Computed values

rhombohedral Ag4InS8Y3 (R-3m) was studied in r2SCAN+rVV10, where its F_vib(50 K) equals 27 meV atom⁻¹, its F_vib(100 K) equals 21 meV atom⁻¹, its F_vib(200 K) equals -3 meV atom⁻¹, its F_vib(298 K) equals -39 meV atom⁻¹, its F_vib(600 K) equals -190 meV atom⁻¹ and its F_vib(1000 K) equals -449 meV atom⁻¹.
Sr3BiN (P63/mmc) was studied in r2SCAN+rVV10, where its F_vib(50 K) equals 28 meV atom⁻¹, its F_vib(100 K) equals 22 meV atom⁻¹, its F_vib(200 K) equals -3 meV atom⁻¹, its F_vib(298 K) equals -39 meV atom⁻¹, its F_vib(600 K) equals -191 meV atom⁻¹ and its F_vib(1000 K) equals -451 meV atom⁻¹.
Within r2SCAN+rVV10, BaSb3 (C2/m) is found to have a F_vib(50 K) of 16 meV atom⁻¹, a F_vib(100 K) of 8 meV atom⁻¹, a F_vib(200 K) of -24 meV atom⁻¹, a F_vib(298 K) of -67 meV atom⁻¹, a F_vib(600 K) of -245 meV atom⁻¹ and a F_vib(1000 K) of -541 meV atom⁻¹.
MnV4O12 (C2) was studied in r2SCAN+U, where its F_vib(50 K) equals 77 meV atom⁻¹, its F_vib(100 K) equals 75 meV atom⁻¹, its F_vib(200 K) equals 66 meV atom⁻¹, its F_vib(298 K) equals 50 meV atom⁻¹, its F_vib(600 K) equals -34 meV atom⁻¹ and its F_vib(1000 K) equals -199 meV atom⁻¹.
monoclinic Ca5S4Se (C2/m) was studied in DFT-r2SCAN, where its F_vib(50 K) equals 35 meV atom⁻¹, its F_vib(100 K) equals 33 meV atom⁻¹, its F_vib(200 K) equals 18 meV atom⁻¹, its F_vib(298 K) equals -7 meV atom⁻¹, its F_vib(600 K) equals -128 meV atom⁻¹ and its F_vib(1000 K) equals -347 meV atom⁻¹.
CaGe(BO3)2 (R-3) was studied in DFT-r2SCAN, where its F_vib(50 K) equals 103 meV atom⁻¹, its F_vib(100 K) equals 102 meV atom⁻¹, its F_vib(200 K) equals 97 meV atom⁻¹, its F_vib(298 K) equals 86 meV atom⁻¹, its F_vib(600 K) equals 24 meV atom⁻¹ and its F_vib(1000 K) equals -108 meV atom⁻¹.
rhombohedral CoF6Ru (R-3) was studied in r2SCAN+U, where its F_vib(50 K) equals 55 meV atom⁻¹, its F_vib(100 K) equals 53 meV atom⁻¹, its F_vib(200 K) equals 41 meV atom⁻¹, its F_vib(298 K) equals 21 meV atom⁻¹, its F_vib(600 K) equals -78 meV atom⁻¹ and its F_vib(1000 K) equals -267 meV atom⁻¹.
Within r2SCAN+rVV10, tetragonal AgGeInS4 (I-4) is found to have a F_vib(50 K) of 37 meV atom⁻¹, a F_vib(100 K) of 32 meV atom⁻¹, a F_vib(200 K) of 12 meV atom⁻¹, a F_vib(298 K) of -18 meV atom⁻¹, a F_vib(600 K) of -152 meV atom⁻¹ and a F_vib(1000 K) of -387 meV atom⁻¹.